Calculated properties

Within r²SCAN+rVV10 with HSE06 band edges, As incorporated on the Mo sublattice (As_Mo) in 2H-MoS2 in P63/mmc, No. 194 (remark: a charge may not be stable; this method missed its lab check) is found to have a lowest stable charge state of -2 e.
Erbium on a lattice site in C in #227 was studied in DFT-HSE06 (remark: not checked against measurements), where its lowest stable charge state equals -1 e.
Pd incorporated on the W sublattice (Pd_W) in tungstenite (WS2) in P63/mmc, No. 194 was studied in DD-RSH-CAM (remark: a charge may not be stable), where its lowest stable charge state equals -2 e.
Within r²SCAN with HSE06 band edges, S on O's site in rhombohedral YOF in R-3m (remark: a further charge may be stable; a charge may not be stable; the carriers may be the host's own) is found to have a lowest stable charge state of -4 e.